Computed values

HSE06 run on charge-compensated Al/Y co-doped polar orthorhombic HfO₂ (Pca2_1) with Al on 3.12% and Y on 3.12% of cation sites and vacancies on 1.56% of O sites, zero external stress, random alloy modelled by one Hf₃₀AlYO₆₃ SQS (remark: not checked against measurements) finished: one third of the trace of the optical dielectric tensor = 4.32
r2SCAN+rVV10//rev-vdW-DF2 run on Si₃H₈ adsorbed on a silicon-terminated NiSi₂(111) slab precovered with 15.6 nickel atoms per nm², supercell area of 1.15 nm² (remark: the same calculation in rev-vdW-DF2 missed its lab check on clean surfaces; an adsorbate has partly split; it may split as it lands) finished: binding energy to the surface (negative if bound) = -3.91 eV
PBE0-D3(BJ) on r2SCAN+rVV10 geometries run on non-crystalline SiC hydrogenated to 42 at.% H (cell formula Si₄₀C₄₄H₆₀), reaction Si-H + CH3OH → Si-OCH3 + H2 of one molecule with one Si-H bond, for one typical Si–H bond of length 1.49 Å, with Si bound to 1 H and 3 C and the departing H bound to 1 Si (remark: barely checked against measurements; the glass is a bond-switching model; probably about 0.2 eV too low, to judge by coupled cluster on molecules) finished: TS energy (relative to the isolated molecule and bare glass) = 2.46 eV, energy barrier relative to the most stable pre-reaction complex at the bond = 1.90 eV
r²SCAN run on interstitial O in amorphous In-Ga-Zn oxide (In:Ga:Zn = 1:3:2), at a site where it rests at charge 0 as a peroxide ion, with O bonded to Ga at 1.88 Å, Zn at 2.05 Å, and O bonded to Zn at 2.13 Å, In at 2.21 Å (remark: a learned potential made the glass; not checked against measurements, and a related check on crystals missed; the RPA puts such levels lower in energy; one site in one model; includes a lasting rearrangement of the glass) finished: transition level (0/2-) below E_c = 0.91 eV
r²SCAN run on amorphous phase of In-Ga-Zn-O with 1:2:1 cation stoichiometry, Ga atom (bonded to 4 O; 3.69 Å from the defect) at an O vacancy (charge +2; the missing O was bonded to 1 In and 3 Ga; nearest metals In at 2.0 Å, Ga at 2.3 Å, Ga at 2.3 Å, Ga at 2.6 Å and Ga at 3.4 Å) (remark: such values missed their lab check; a learned potential made the glass; includes a lasting rearrangement of the glass) finished: ⁷¹Ga C_Q = 12.8 MHz, asymmetry parameter of the nuclear quadrupole interaction = 0.50
PBEsol run on one-third dissociated H₂S monolayer on zinc-blende ZnS(110) (one molecule per surface Zn, fragments SH and H), band of the S-H stretch of hydrogen-bonded SH2 bonded to Zn (the lower in wavenumber of 2 such; one mode per cell) at the reacting site before the step S-H* + HfCl4 → S-HfCl3* + HCl, 1.2 nm² surface cell (remark: not checked against measurements) finished: integrated IR absorption intensity per cell, polarised along the surface normal = 0.5 km/mol
r²SCAN run on Au-doped Σ19 (116)[1-10] symmetric tilt grain boundary in bcc Mo, one impurity atom per 0.61 nm² (remark: not checked against measurements) finished: surface segregation energy from a substitutional site in bulk Mo, solute at its most stable site on either fracture surface (negative if bound) = -2.66 eV
r²SCAN run on single H atom inserted into amorphous Ru₇₀Ta₃₀, in one cell, at the highest saddle of the easiest endless path, with nearby atoms Ru 1.74, Ta 2.07, Ta 2.15, Ta 2.49 Å away (remark: a learned potential made the glass) finished: ω_im of H in the fixed host, lowest of three modes = 496 cm⁻¹, median of the three hydrogen vibration frequencies in the frozen-host approximation = 855 cm⁻¹, hydrogen vibrational wavenumber in the fixed host (highest of three modes) = 1356 cm⁻¹
r2SCAN+rVV10 run on BCl₃ adsorbed on a bare TaC(100) slab, molecularly adsorbed at 0.78 per nm² finished: shortest Cl-Ta bond length between adsorbate and surface = 2.54 Å, shortest B-C bond length between adsorbate and surface = 1.57 Å, largest change in B-Cl bond length on adsorption = 0.280 Å
r2SCAN with HSE06 band edges run on cubic AlGa₃P₄ (P-43m, No. 215), substitutional Pt impurity at the Al site, ordered alloy (remark: a lower state may be missing; a charge may not be stable) finished: zero-phonon line (ZPL) for electron capture at q = 0 = 1.30 eV, relaxation energy for electron capture in charge state 0 = 0.19 eV, mean phonon energy ħω for electron capture at q = 0 = 28 meV, S (Huang–Rhys, lower bound) for e⁻ capture at q = 0 = 7.0, classical nonradiative multiphonon (NMP) barrier for electron capture in charge state 0 = 1.58 eV, spectral width of the emission at T = 300 K (e⁻ capture, initial q = 0) = 0.25 eV
r²SCAN run on 3C polytype of SiC (F-43m) with selenium substituting for 6.25% of the carbon at a dopant density of 3.0×10²¹ cm⁻³, periodic dopants in the neutral charge state, lattice vectors of the r2SCAN-relaxed undoped host, spin-orbit effects omitted (remark: not checked against measurements) finished: impurity scattering potential for electrons (rms matrix element times cell volume) at q = 1.44 Å⁻¹ and 0.00 eV from the conduction band edge = 150 eV Å³
r²SCAN run on amorphous phase of In-Ga-Zn-O with 2:1:3 cation stoichiometry, O atom (bonded to 1 In and 3 Zn; 2.24 Å from the defect) at an O vacancy holding one H (charge -1; as H on metal; the missing O was bonded to 3 In and 1 Zn; nearest metals In at 2.0 Å, Zn at 2.4 Å, In at 2.4 Å, In at 2.5 Å and Zn at 2.9 Å) (remark: not checked against measurements; a learned potential made the glass; metals trap two of the electrons, and in HSE06 such forms are almost never as stable as charge +1; includes a lasting rearrangement of the glass; without the cell's charged background, about 0.2 eV higher per unit of positive charge; with the core hole its sign may differ) finished: ΔE_B(O 1s, initial state) with respect to the pristine-film O average = -0.25 eV, initial-state O 1s core-level binding energy shift relative to the same atom in the defect-free structure = 0.51 eV
PBE0-D3(BJ)/SMD//B3LYP-D4 with no outer waters run on the aqueous conversion of [Co(C4H3O6)(H2O)3] (octahedral, singlet, ligand bound by 1 alcohol O and 2 carboxyl O, protonated at alcohol O) to [Co(C4H3O6)(H2O)3] (octahedral, quintet, ligand bound by 1 alcohol OH and 2 carboxyl O, protonated at coordinated alcohol O), ligand, in any protonation state: L-tartrate (remark: not checked against measurements) finished: ΔG⦵ at 25 °C = 22.8 kJ mol⁻¹
harmonic transition-state theory on RPBE//rev-vdW-DF2 run on reaction Ir(EtCp)(cod)* + O* → Ir(cyclo[C(CHCH3)CHCHCHCH])(cod)* + OH* on Ir(211), cod: 1,5-cyclooctadiene (remark: an adsorbate's ring lies on the surface, and has nearly left its metal; a lower path, on which other bonds change too, may exist; the barrier may be far too high, as the path may not begin at the reactant's lowest pose) finished: common logarithm of the rate constant of the forward reaction in s⁻¹ per site, at 200 °C and unit coverages = -2.4, common logarithm of the rate constant of the forward reaction in s⁻¹ per site, at 300 °C and unit coverages = 0.4, common logarithm of the rate constant of the forward reaction in s⁻¹ per site, at 400 °C and unit coverages = 2.4, log10 of the site-normalized backward rate constant in s⁻¹ at unit coverages, 300 °C = -10.3
r2SCAN-D4/SMD//B3LYP-D4 run on HF₂⁻ attack on a Ti(OH)₃-OTi(OH)₃ cluster representing TiO₂ with Ti–O bond rupture in aqueous medium, 6 additional explicit waters, etchant concentration 1 mol/L, via initial coordination of the entering group to the metal (remark: this method missed its lab check; the change with temperature is unreliable; a lower path may exist; the metal has fewer neighbors than in many solids, so may react far more easily than its film; the metal may hold too few waters; ωB97M-V's barriers on metals are below measured ones; forms with a further bridge, which can be much lower, were left out) finished: log₁₀(k_TST/s⁻¹) per bond (80 °C, [etchant] = 1 M) = 7.2
HSE06-D3(BJ)//r2SCAN+rVV10 run on (111) facet of SrF₂, reaction Sr* + 2 F* + iPrOH(g) → Sr vacancy + SrF(OiPr)(g) + HF(g) at a top Sr atom (originally bonded to 7 F), 1.29 nm² supercell (remark: r2SCAN+rVV10 missed its lab check on which materials etch) finished: overall energy of reaction per atom etched = 7.31 eV
TASK on r2SCAN geometries run on Ga-substituted diamond (Fd-3m, Ga/(Ga+C) = 1.56%, Ga content 2.8×10²¹ cm⁻³), periodic dopants in the neutral charge state, lattice vectors of the r2SCAN-relaxed undoped host, spin-orbit effects omitted (remark: not checked against measurements; its carriers are neither clearly free nor bound) finished: doping-induced shift of the lowest level of the split conduction band edge = 0.070 eV, spectral weight (split conduction band edge, lowest level) = 55 %, doping-induced shift of the second-lowest level of the split conduction band edge = 0.127 eV, spectral weight of the first excited sublevel of the split conduction band minimum (CBM) = 37 %
LAK on r2SCAN geometries run on amorphous indium-zinc oxide (1:5 In:Zn), O atom (bonded to 4 Zn; 3.23 Å from the defect) at an O vacancy holding one H (charge -1; as H on metal; the missing O was bonded to 1 In and 3 Zn; nearest metals Zn at 1.9 Å, Zn at 2.0 Å, Zn at 2.1 Å, In at 2.6 Å and Zn at 3.1 Å) (remark: such values missed their lab check; a learned potential made the glass; metals trap two of the electrons, and in HSE06 such forms are almost never as stable as charge +1) finished: ¹⁷O C_Q = 2.86 MHz
r2SCAN-D4//ωB97X-D3(BJ) run on the reactant complex of the gas-phase protolysis Mo(NH2)Cl3 + NH3 → Mo(NH2)2Cl2 + HCl, triplet (remark: not checked against measurements) finished: relative enthalpy at 298 K (vs. separated reactants) = -115.3 kJ mol⁻¹
r2SCAN+rVV10 run on (0001) face of 4H-SiC with one H on each top Si atom, after adsorbing 4.1 HF units per nm², removal of one surface atom as SiHF2(g), 0.98 nm² supercell (remark: not checked against measurements; a rebuilt layer, which a real surface needn't reach; an upper bound; on the hexagonally stacked one of this polytype's two terraces) finished: energy cost of removal at the easiest site found, with any ligands abstracted from the surface = 4.08 eV
PBEsol run on Q³ α-cristobalite SiO₂(101) surface (4.9 SiOH nm⁻²), band of the Si-O stretch of O bonded to Mg and Si (the higher in wavenumber of 2 such; one mode per cell) at the reacting site before the step Mg-O-H* + HfCl4 → Mg-O-HfCl3* + HCl (earlier: MgCp2 binds at O-H and loses Cp as CpH, then H2O replaces the grafted group's Cp with OH, releasing CpH), 1.6 nm² surface cell (remark: not checked against measurements; other bonds also changed, which the equation doesn't show) finished: integrated IR absorption intensity per cell, polarised along the surface normal = 270 km/mol
HSE06 ΔSCF on r2SCAN+rVV10 geometries run on (OH + H)/Si(100)-(2×1) (one pair per dimer, all OH on one side of the row), C atom (in C16H41HfN4; bonded to 3 H and C; one of 8 alike) of reacted Hf(NEt2)4 (turned into C16H41HfN4 (with H from the slab, on O)), at a coverage of 0.42/nm² (remark: its lab check passed, but had no case like this; the surface is metastable, as it has a lower form; other products may be lower) finished: C 1s binding energy (referenced to the vacuum level of the adsorbate-free surface, calibrated to one measured line) = 289.58 eV
HSE06 run on β-Ga2O3 (C2/m), S on O's site next to interstitial Ga, in its lowest form at each charge (remark: not checked against measurements) finished: change in defect formation energy at -1.5% volumetric strain under hydrostatic deformation, charge state +1, Fermi level at the VBM = 565 meV, change in defect formation energy at +1.5% volumetric strain under hydrostatic deformation, charge state +1, Fermi level at the VBM = -554 meV, strain-induced shift in formation energy under -2% in-plane biaxial strain on (001), q = +1, E_F = E_VBM = 811 meV, strain-induced shift in formation energy under +2% in-plane biaxial strain on (001), q = +1, E_F = E_VBM = -755 meV, strain-induced shift in formation energy for charge state q = +1 with E_F at the valence band maximum, uniaxial stress along [100], ε = -1% = 76 meV, strain-induced shift in formation energy for charge state q = +1 with E_F at the valence band maximum, uniaxial stress along [100], ε = +1% = -80 meV
HSE06 run on zinc-blende gallium(III) arsenide, vacant Ga site next to a substitutional Si impurity at the Ga site, charge 0, spin 1, about C1 symmetry, nucleus: As with 3 Ga at 2.43 to 2.46 Å, 3.66 Å from the atom with the most spin (remark: the ground state is unsure; rough, as it's sensitive to the k-mesh; the isotropic part lacks core polarization; in a test radical the isotropic part was over 25% off the all-electron value) finished: ⁷⁵As hyperfine principal component A_1 (ordered by increasing magnitude) = 134 MHz, ⁷⁵As principal hyperfine coupling constant of intermediate magnitude = 136 MHz, ⁷⁵As hyperfine principal component A_zz (largest in magnitude) = 177 MHz